Crystal; Space group; Theory; Result
Zn₄PtSc; Pmma; r²SCAN; "DOS(EF) (with SOC) 0.40 per eV per atom; E_coh (SOC) 2.96 eV atom⁻¹"
C₁₀H₁₆I₂N₄S₂Zn; P-1; r²SCAN+rVV10; "number of electrons in occupied 2p states per C atom 2.9; mean energy of the filled carbon 2p states measured from the valence band edge -5.43 eV; number of electrons in occupied 3p states per S atom 4.0; mean energy of the filled sulfur 3p states measured from the valence band edge -2.68 eV; number of electrons in occupied 5p states per I atom 5.6; mean energy of the filled iodine 5p states measured from the valence band edge -0.72 eV"
AlTaSi; Fdd2; r²SCAN; "small-sphere absorption in water over the 400–700 nm range 12 μm²/μm³; small-sphere absorption in water over the 700–1350 nm range 5.4 μm²/μm³"
AlN; R3m; r²SCAN + SOC; "SOC-induced valence-band spin splitting 0.00 meV; energy separation of the spin-split conduction bands 0.00 meV"
Al₂AgCu; P4/mmm; r²SCAN; "free-carrier plasma energy without interband screening 7.82 eV; lowest plasmon energy ħω_pl 15.58 eV; negative of the ratio of the real to the imaginary part of the permittivity at 633 nm 1.2; solar-weighted absorptance of an optically thick sample 21 %; daylight transmittance of a 10 nm film 23 %; spectral width of the hyperbolic regime 0.00 eV"
Ga₃Pt₂Mg₂; C2/m; r²SCAN; "avg. Bader charge (Mg) 1.61 e; avg. Bader charge (Pt) -1.96 e; avg. Bader charge (Ga) 0.24 e"
Li3Bi2PuSe6; C2/m; r²SCAN shifted to the HSE06 gap; "refractive index at 589 nm nearly normal to the ab plane 2.97; refractive index at 589 nm for light polarized at 10° to a 3.09; refractive index for 589 nm light polarised at an angle of 10° to the b-axis 3.10"
Mn₂Y₂GeSiC; Cm; r²SCAN; "Y 4d partial density of states at the Fermi level per eV per Y atom 0.41; Mn 3d partial density of states at the Fermi level per eV per Mn atom 0.70; Ge 4s partial density of states at the Fermi level per eV per Ge atom 0.013; Ge 4p partial density of states at the Fermi level per eV per Ge atom 0.28; Si 3p partial density of states at the Fermi level per eV per Si atom 0.25; C 2p partial density of states at the Fermi level per eV per C atom 0.10"
KNbO(SeO3)2; Cmc21; r²SCAN+rVV10; "E_hull 0.0 meV per atom; cohesive energy 4.76 eV atom⁻¹; calculated density 4.13 g/cm3"
UMn₂Li₃Se₆; C2/m; r²SCAN; "me* at 7° from [101] 1.3 mₑ; effective mass of electrons along the crystallographic b axis 3.9 mₑ; me* at 8° from [10−1] 5.1 mₑ"
In₇AuBa₂; P4mm; r²SCAN; "Ba 5d partial density of states at the Fermi level per eV per Ba atom 0.35; Au 5d partial density of states at the Fermi level per eV per Au atom 0.077; In 5s partial density of states at the Fermi level per eV per In atom 0.057; In 5p partial density of states at the Fermi level per eV per In atom 0.31"
CaRuF5; P21/c; r²SCAN; single-crystal elastic constant C46 15.8 GPa
MoTi₃Bi₆O₁₈; P1; r²SCAN; "avg. Bader charge (Bi) 2.00 e; avg. Bader charge (Ti) 2.31 e; avg. Bader charge (Mo) 2.85 e; avg. Bader charge (O) -1.21 e"
Ba5Ga5Pb; P-6m2; r²SCAN; "small-sphere absorption in water over the 400–700 nm range 14 μm²/μm³; small-sphere absorption in water over the 700–1350 nm range 4.5 μm²/μm³"
C-type CrP3O9; Cc; r²SCAN+U; "single-crystal elastic constant C44 56.1 GPa; single-crystal elastic constant C55 59.8 GPa; single-crystal elastic constant C66 71.6 GPa; single-crystal elastic constant C15 -20.6 GPa; single-crystal elastic constant C25 0.0 GPa; single-crystal elastic constant C35 2.7 GPa"
Zr₄MgSc; P2₁/m; r²SCAN; DOS(EF) 1.33 per eV per atom